{"compound": "α-GaN", "system": "interstitial oxygen atom (Oᵢ), charge -1, spin 1/2, about Cs symmetry, nucleus: N with 4 Ga at 1.83 to 2.27 Å and 1 O at 2.10 Å, with the most spin", "method": "DFT-HSE06", "remark": "this charge is never the stable one", "smallest-magnitude principal value of the ¹⁴N hyperfine tensor [MHz]": -6.67, "¹⁴N principal hyperfine coupling constant (middle by magnitude) [MHz]": -6.89, "largest-magnitude principal value of the ¹⁴N hyperfine tensor [MHz]": 89.8, "core spin-polarisation contribution to the ¹⁴N Fermi contact term [MHz]": -33.2}
{"compound": "beta-Si3N4", "space_group": "P63/m", "system": "interstitial C, charge -1, spin 1/2, about Cs symmetry, nucleus: N with 3 Si at 1.69 to 1.78 Å, 2.48 Å from the atom with the most spin, mean of 2 alike", "method": "DFT-HSE06", "smallest-magnitude principal value of the ¹⁴N hyperfine tensor [MHz]": -0.11, "¹⁴N principal hyperfine coupling constant (middle by magnitude) [MHz]": -0.26, "largest-magnitude principal value of the ¹⁴N hyperfine tensor [MHz]": 5.91, "core spin-polarisation contribution to the ¹⁴N Fermi contact term [MHz]": -1.78}
{"compound": "sinoite (Si₂N₂O)", "system": "oxygen divacancy (V_O–V_O), charge -1, spin 1/2, about Cs symmetry, nucleus: N with 3 Si at 1.72 to 1.76 Å, 1.76 Å from the atom with the most spin, mean of 2 alike", "method": "DFT-HSE06", "smallest-magnitude principal value of the ¹⁴N hyperfine tensor [MHz]": 13.0, "¹⁴N principal hyperfine coupling constant (middle by magnitude) [MHz]": 13.2, "largest-magnitude principal value of the ¹⁴N hyperfine tensor [MHz]": 15.6, "core spin-polarisation contribution to the ¹⁴N Fermi contact term [MHz]": -0.10}
{"compound": "wurtzite AlN", "system": "phosphorus incorporated on the aluminum sublattice (P_Al), charge -1, spin 1/2, about Cs symmetry, nucleus: N with 3 Al at 1.82 to 1.83 Å, 2.52 Å from the atom with the most spin", "method": "DFT-HSE06", "remark": "this charge is never the stable one", "smallest-magnitude principal value of the ¹⁴N hyperfine tensor [MHz]": 42.3, "¹⁴N principal hyperfine coupling constant (middle by magnitude) [MHz]": 42.4, "largest-magnitude principal value of the ¹⁴N hyperfine tensor [MHz]": 66.0, "core spin-polarisation contribution to the ¹⁴N Fermi contact term [MHz]": -7.21}